Calculated properties

DFT-HSE06 gives rock-salt BaO (space group Fm-3m) a theoretical least direct gap of 3.30 eV, a theoretical band gap with spin-orbit coupling of 3.26 eV, a density of 6.02 g/cm³ and an energy above competing phases of -498 meV/atom. Experimentally, it has a smallest direct gap of 3.98 eV (NaCl type, single crystal, 2 K, direct gap at X point), a band gap of 4.0 eV (rocksalt) and a density of 5.992 g/cm³.
DFT-HSE06 gives Ba3Sc2O6 (space group #139) a theoretical least direct gap of 3.42 eV.
DFT-HSE06 gives CaB2C6 (space group Fmm2) a theoretical least direct gap of 1.02 eV.
DFT-HSE06 predicts that CaTm2Te4 (space group P2/m) (remark: 4f levels left out) has a theoretical least direct gap of 1.22 eV and a theoretical band gap with spin-orbit coupling of 0.91 eV.
DFT-HSE06 predicts that half-Heusler TiPdSn (space group F-43m) has a theoretical least direct gap of 1.67 eV.
DFT-HSE06 predicts that La6WO12 (space group #148) has a theoretical least direct gap of 4.75 eV, a theoretical band gap with spin-orbit coupling of 4.63 eV, a density of 6.64 g/cm³ and an energy above competing phases of -7 meV/atom.
DFT-HSE06 gives Cu3NbSe2S2 (space group #35) a theoretical least direct gap of 2.85 eV and a theoretical band gap with spin-orbit coupling of 2.29 eV.
DFT-r2SCAN gives SrBi2O6 (space group #162) a theoretical least direct gap of 2.00 eV and a theoretical band gap with spin-orbit coupling of 1.78 eV. In the lab, it shows an optical gap of 2.0 eV (diffuse reflectance).
DFT-HSE06 predicts that AgInTe2 (space group I-42d) has a theoretical least direct gap of 0.98 eV and a theoretical band gap with spin-orbit coupling of 0.75 eV. Experimentally, it has a smallest direct gap of 1.12 eV (300 K, absorption) and a band gap of 0.96 eV (chalcopyrite).
DFT-HSE06 predicts that YBiTe3 (space group #166) has a theoretical least direct gap of 1.40 eV and a theoretical band gap with spin-orbit coupling of 0.16 eV.
DFT-HSE06 gives Cu2ZnSiSe3S (space group #8) a theoretical least direct gap of 1.78 eV, a density of 4.92 g/cm³ and an energy above competing phases of 10 meV/atom.
DFT-HSE06 gives Ag2ZnSnS4 (space group Pc) a theoretical least direct gap of 1.82 eV, a theoretical band gap with spin-orbit coupling of 1.82 eV, a density of 4.69 g/cm³ and an energy above competing phases of -18 meV/atom. Measurements on Ag2ZnSnS4 (pirquitasite, I-4) find a density of 4.822 g/cm³ (calculated from X-ray cell, X-ray diffraction).
DFT-r2SCAN predicts that Ba3MgRu2O9 (space group #194) has a theoretical least direct gap of 1.37 eV.
HSEsol gives ZnIn2SnP4 (space group #121) a theoretical least direct gap of 1.52 eV, a density of 4.73 g/cm³ and an energy above competing phases of 7 meV/atom.
DFT-HSE06 predicts that Sr2VO(PO4)2 (space group Cc) has a theoretical least direct gap of 3.02 eV.
DFT-HSE06 predicts that barium disilicate (BaSi2O5) (space group #64) has a theoretical least direct gap of 5.96 eV, a density of 5.08 g/cm³ and an energy above competing phases of 186 meV/atom. In the lab, BaSi2O5 (sanbornite (β), Pnma) shows a density of 3.774 g/cm³ (X-ray density).